Computed values

r2SCAN meta-GGA gives trigonal SnSi3 in P3m1, trigonal an electronic density of states near the Fermi level (within about 0.2 eV) of 0.072 states/eV per atom.

r2SCAN meta-GGA predicts that B2 RuZr in Pm-3m, cubic has an electronic density of states near the Fermi level (within about 0.2 eV) of 0.258 states/eV per atom and a Fermi-surface average of vF of 7.448 10⁵ m/s.

DFT (PBE) gives tetragonal Nb2Si2CN in P4mm, tetragonal an electronic density of states near the Fermi level (within about 0.2 eV) of 0.328 states/eV per atom.

r2SCAN meta-GGA predicts that hexagonal Au2Na in P6/mmm, hexagonal has an electronic density of states near the Fermi level (within about 0.2 eV) of 0.226 states/eV per atom and a Fermi-surface average of vF of 13.47 10⁵ m/s.

DFT (PBEsol) gives hexagonal PtGe in P6_3mc, hexagonal (remark: doubtful) an electronic density of states near the Fermi level (within about 0.2 eV) of 0.357 states/eV per atom and a Fermi-surface average of vF of 3.605 10⁵ m/s.

DFT (PBE) gives hexagonal Nb2VCN2 in P-6m2, hexagonal (constrained to the TaNb2CN2 lattice) an electronic density of states near the Fermi level (within about 0.2 eV) of 0.487 states/eV per atom.

WC predicts that hexagonal AlWZrC in P6_3mc, hexagonal has an electronic density of states near the Fermi level (within about 0.2 eV) of 0.455 states/eV per atom.

DFT (PBEsol) gives cubic InPd2Lu in Fm-3m, cubic (constrained to the ScPd2In lattice) an electronic density of states near the Fermi level (within about 0.2 eV) of 0.443 states/eV per atom and a Fermi-surface average of vF of 7.403 10⁵ m/s.

DFT (PBEsol) predicts that cubic W2Zr in Fd-3m, cubic has an electronic density of states near the Fermi level (within about 0.2 eV) of 0.441 states/eV per atom, a polarization-averaged intraband plasma energy of 4.702 eV and an orientation-averaged ρλ product of 14.33 10⁻¹⁶ Ω m².

DFT-LDA gives cubic GaPt2Ta in Fm-3m, cubic an electronic density of states near the Fermi level (within about 0.2 eV) of 0.629 states/eV per atom and a Fermi-surface average of vF of 5.210 10⁵ m/s.

DFT (PBEsol) gives cubic GaCu2Sc in Fm-3m, cubic (constrained to the ScNi2Ga lattice) an electronic density of states near the Fermi level (within about 0.2 eV) of 0.320 states/eV per atom, a Fermi-surface average of vF of 6.086 10⁵ m/s, a GH of 59.77 GPa, a Young's modulus (Voigt–Reuss–Hill average) of 159.8 GPa, an elastic tensor component C11 of 203.7 GPa and an elastic tensor component C12 of 142.9 GPa.

r2SCAN meta-GGA predicts that rhombohedral Ga2Li3 in R-3m, rhombohedral has an electronic density of states near the Fermi level (within about 0.2 eV) of 0.177 states/eV per atom, a polarization-averaged intraband plasma energy of 5.705 eV, a basal-plane Drude plasma energy ħω_p of 5.860 eV, a ħω_p,c of 5.383 eV, an orientation-averaged ρλ product of 15.55 10⁻¹⁶ Ω m² and a basal-plane ρλ of 14.71 10⁻¹⁶ Ω m².

DFT-LDA gives Pb2Si in Fm-3m an electronic density of states near the Fermi level (within about 0.2 eV) of 0.446 states/eV per atom and a Fermi-surface average of vF of 8.030 10⁵ m/s.

DFT (PBE) gives HfTaC2 in P4/nmm (on the lattice of HfZrC2) (remark: doubtful) an electronic density of states near the Fermi level (within about 0.2 eV) of 0.305 states/eV per atom.

DFT (PBEsol) predicts that cubic Cu2Mg in Fd-3m, cubic has an electronic density of states near the Fermi level (within about 0.2 eV) of 0.416 states/eV per atom, a polarization-averaged intraband plasma energy of 7.500 eV and an orientation-averaged ρλ product of 8.059 10⁻¹⁶ Ω m².

r2SCAN meta-GGA gives MoW2 in Immm an electronic density of states near the Fermi level (within about 0.2 eV) of 0.678 states/eV per atom and a Fermi-surface average of vF of 7.032 10⁵ m/s.